Formula & Space group & Case & Theory & Remark & Result \\
\hline
zircon-type hafnium silicate & - & cobalt dopant on a hafnium site ($\mathrm{Co_{Hf}}$), net charge +1, spin quantum number 3, approx. C1 local symmetry & HSE06 hybrid DFT & a lower, rearranged state exists; the ground state is unsure & sum of Co atomic spin populations 3.24 electrons; sum of Hf atomic spin populations -0.02 electrons; sum of O atomic spin populations 2.79 electrons; sum of Si atomic spin populations 0.00 electrons \\
hexagonal lanthanum oxide & No. 164 & cobalt dopant on a lanthanum site ($\mathrm{Co_{La}}$), S = 3/2 center, net charge -1, symmetry ~C3v & HSE06 hybrid DFT & - & sum of Co atomic spin populations 2.73 electrons; sum of La atomic spin populations 0.02 electrons; sum of O atomic spin populations 0.25 electrons \\